Task: estimate the SOGGA11 result for In4GaP4Bi (R3m).
Answer: average volume per atom 27.1 Å^3/atom

Q: What does r2SCAN meta-GGA give for Ni₂CuGa (#123) (at the lattice parameters of Ni₂CuSn)?
A: The total magnetic moment per atom is 0.00 μB per atom.

Task: estimate the rVV10 result for C₂P₂O₆S₂ (#15) (under 6 GPa pressure) (remark: without LO-TO splitting).
Answer: highest Γ-point phonon frequency 1537 1/cm

Task: estimate the HSE06 hybrid DFT result for SrCuSe₂ (#63) ((001)-plane biaxial strain: +2.4%).
Answer: computed energy band gap 0.00 eV